Calculated properties

Within r2SCAN+rVV10 shifted to the HSE06 gap, Sr2GeS4 in Pnma is found to have a refractive index at long wavelengths of 2.04, an electronic permittivity of 4.16, a refractive index at 589 nm of 2.11, a birefringence at long wavelengths of 0.033, a birefringence at 589 nm of 0.039 and a Abbe number of 21. Within r2SCAN+rVV10, Ba2GeSe2S2 in P2_1/m is found to have a shear modulus of 18.1 GPa, a Young's modulus of 46.1 GPa, a Poisson ratio of 0.28, a density of 4.66 g/cm³, a hydrostatic bulk modulus of 33.7 GPa and a universal anisotropy index of 1.1. Cu4ScTe4 in I-42m was studied in DFT (r2SCAN), where its colour CIELAB (L*) equals 65, its colour CIELAB (a*) equals -6, its colour CIELAB (b*) equals -4 and its colour CIELAB (C*) equals 7. Within r2SCAN+rVV10, Cs2CeSe2I2 in I4/mmm is found to have an electron density of states mass of 39 m_e, an effective density of conduction states at 300 K of 6e+21 per cm³, a distance to the next conduction band of 0.00 eV, a hole mass of 0.57 m_e, a hole density of states mass of 1.4 m_e and an effective density of valence states at 300 K of 4.1e+19 per cm³. Within hybrid DFT (HSE06), Li2SiSe3 in Cmc21 is found to have a calculated band gap of 3.28 eV. Within DFT (r2SCAN), MgZrNiCu in F-43m is found to have a volume of 15.5 Å³/atom. Within r2SCAN+rVV10, Na2PtBr4 in I4/mmm is found to have an electron mass (in the ab plane) of 0.45 m_e and an electron mass (along c) of 6.0 m_e. Nb2MnRh3 in Cmmm was studied in DFT (r2SCAN), where its net magnetic moment equals 0.34 μB/atom.